| Crystal | Symmetry | Case | Method | Remark | Lowest principal value of the elastic dipole difference, saddle point minus orientation-averaged ground state (positive = expansive) [eV] | Intermediate principal value of the saddle-point elastic dipole tensor relative to the orientation-averaged ground state (positive = expansive) [eV] | ΔP$_{max}$, largest principal elastic dipole of the transition state after subtracting the orientation-averaged ground-state dipole (positive for dilatation of the crystal) [eV] |
|---|---|---|---|---|---|---|---|
| α-quartz GeO$_{2}$ | - | Cu$_\text{i}$ migration, path: the lowest for long-range travel along one line, charge +2 | HSE06 | a rival form or path lies close; the supercell may bias an open shell's anisotropy; not checked against measurements | -0.3 | 1.1 | 1.7 |
| zincblende GaP | - | Co$_\text{i}$ migration, path: the lowest for long-range travel, charge +1 | PBEsol | a rival form or path lies close; not checked against measurements | 2.0 | 2.3 | 3.1 |
| cubic Y2O3 | Ia-3 | Zr migration by the vacancy mechanism, path: the lowest for long-range travel, on Y's site, paired with a vacancy of Y, charge -2 | HSE06 | a rival form or path lies close; not checked against measurements | -4.8 | 7.0 | 16.2 |
| cubic Sc$_{2}$O$_{3}$ | - | Ar$_\text{i}$ migration, path: the lowest for long-range travel, charge 0 | r2SCAN | not checked against measurements | -9.4 | 4.4 | 9.5 |
| cubic BAs | F$\bar{4}$3m | Ti$_\text{i}$ migration, path: the lowest for long-range travel, charge 0 | PBEsol | not checked against measurements | -7.0 | 2.9 | 22.6 |
| hexagonal La$_{2}$O$_{3}$ | P$\bar{3}$m1 | Pd$_\text{i}$ migration, path: the lowest for long-range travel within one plane, charge +2 | r2SCAN | a rival form or path lies close; not checked against measurements | -1.5 | 0.3 | 12.0 |
| zincblende InP | - | C$_\text{i}$ migration, path: the lowest for long-range travel, charge 0 | r2SCAN | a change of spin could lower the barrier; this method missed its lab check | -5.1 | -2.1 | 5.2 |
| B1 MgO | - | Mg-vacancy-assisted migration of Mg-site Be, path: the lowest for long-range travel, charge -2 | PBEsol | a rival form or path lies close; not checked against measurements | -3.3 | 1.8 | 13.9 |